First-principles data

| compound | space group | method | remark | average electron effective mass [m₀] |
|---|---|---|---|---|
| AuAg3Cl4 | P-43m, no. 215 | PBEsol+U | - | 0.18 |
| Pb2ZrTiO6 | P4/mmm | PBE | doubtful | 0.76 |